{"formula": "amorphous In-Ga-Zn oxide (In:Ga:Zn = 1:3:2)", "case": "O atom (neighbours Zn at 1.86 Å (which has 2 O), Ga at 1.87 Å (5 O), Zn at 1.97 Å (4 O); 1.79 Å from the defect) at an O vacancy holding one H (charge 0; as H on metal; the missing O was bonded to 2 Ga and 1 Zn; nearest metals Zn at 1.4 Å, Ga at 1.9 Å, Ga at 2.3 Å, Zn at 3.1 Å and Zn at 3.7 Å)", "xc": "HSE06 on r2SCAN geometries", "remark": "not checked against measurements; a learned potential made the glass; this form is never the stable one in HSE06", "isotropic hyperfine interaction constant of the ¹⁷O nucleus [MHz]": -33.1, "¹⁷O hyperfine tensor eigenvalue closest to zero [MHz]": -19.6, "principal value of A(¹⁷O) with the second-largest magnitude [MHz]": -20.3, "largest-magnitude principal component of the oxygen-17 hyperfine interaction [MHz]": -59.4}
{"formula": "Ga2O3 in the amorphous phase", "case": "O atom (neighbours Ga at 1.87 Å (which has 4 O), Ga at 1.88 Å (5 O), Ga at 2.02 Å (5 O); 2.95 Å from the defect) at an O vacancy holding one H (charge 0; as H on metal; the missing O was bonded to 3 Ga; nearest metals Ga at 1.9 Å, Ga at 2.0 Å, Ga at 3.0 Å, Ga at 3.0 Å and Ga at 3.0 Å)", "xc": "r2SCAN", "remark": "not checked against measurements; a learned potential made the glass; this form is never the stable one in HSE06", "isotropic hyperfine interaction constant of the ¹⁷O nucleus [MHz]": -54.1, "¹⁷O hyperfine tensor eigenvalue closest to zero [MHz]": -42.1, "principal value of A(¹⁷O) with the second-largest magnitude [MHz]": -42.4, "largest-magnitude principal component of the oxygen-17 hyperfine interaction [MHz]": -77.9}